DFT results

Within rev-vdW-DF2, ordered Ti₃Te₀.₅Se₁.₅ (Amm2, orthorhombic) is found to have an electronic density of states near the Fermi level (within about 0.2 eV) of 0.531 states/eV per atom.
CaCu₂Ge₂ (I4/mmm, tetragonal) was studied in LAK, where its electronic density of states near the Fermi level (within about 0.2 eV) equals 0.307 states/eV per atom.
Within PBEsol, Ru3Ni (P-6m2) is found to have an electronic density of states near the Fermi level (within about 0.2 eV) of 0.959 states/eV per atom, a mean carrier speed at the Fermi energy of 4.042 10⁵ m/s, a modulus of rigidity (Hill average) of 161.9 GPa, an E_VRH of 413.2 GPa, a C11 of 561.2 GPa and a C12 of 196.2 GPa.
Within PBEsol+D3, SrAg₂Si₂ (I4/mmm, tetragonal) (lattice fixed to that of SrAg₂Zn₂) is found to have an electronic density of states near the Fermi level (within about 0.2 eV) of 0.347 states/eV per atom.
anti-ThCr2Si2-type La₂BiO₂ ((001) biaxial strain, ε = +1.6%) was studied in WC, where its electronic density of states near the Fermi level (within about 0.2 eV) equals 0.170 states/eV per atom.
Hf6N2O (P-31m) was studied in HISS, where its electronic density of states near the Fermi level (within about 0.2 eV) equals 0.485 states/eV per atom, its modulus of rigidity (Hill average) equals 122.7 GPa, its E_VRH equals 304.8 GPa, its C11 equals 361.4 GPa, its C12 equals 119.4 GPa and its C13 equals 106.8 GPa.
Within PBEsol, BaCoCu2O4 (P4/mmm) (on the lattice of SrCoCu2O4) is found to have an electronic density of states near the Fermi level (within about 0.2 eV) of 0.691 states/eV per atom, an electron spin polarization in an energy window around E_F of -76.46 % and a largest local magnetic moment (spin contribution) of 1.316 Bohr magnetons.
CaScRh₂ (P4/mmm, tetragonal) was studied in LDA (VWN)+SOC (remark: doubtful), where its electronic density of states near the Fermi level (within about 0.2 eV) equals 0.417 states/eV per atom and its mean carrier speed at the Fermi energy equals 6.083 10⁵ m/s.